We ran DFT (r2SCAN) on an O atom (bonded to 1 Ga and 2 Zn; 3.37 Å from the defect) at an O vacancy (charge 0; the missing O was bonded to 2 In and 2 Zn; nearest metals In at 2.1 Å, In at 2.1 Å, Zn at 2.5 Å, Zn at 2.6 Å and Ga at 3.7 Å) in reduced-density amorphous InGaZnO4 (ρ = 5.24 g cm⁻³) (remark: such values missed their lab check; a learned potential made the glass; includes a lasting rearrangement of the glass) and found that its quadrupole coupling C_Q of ¹⁷O is 4.78 MHz and its field-gradient asymmetry η is 0.34.